- amorphous InGaZnO4, O atom (bonded to 2 In and 1 Ga; to 2 In, 1 Ga and 1 Zn without the defect; 2.95 Å from the defect) at an O vacancy (charge 0; the missing O was bonded to 2 Ga and 1 Zn; nearest metals Ga at 1.1 Å, Zn at 2.1 Å, Ga at 2.8 Å, Ga at 3.0 Å and Ga at 3.2 Å): LAK on r2SCAN geometries (remark: such values missed their lab check; a learned potential made the glass) ¹⁷O QCC (C_Q) 3.19 MHz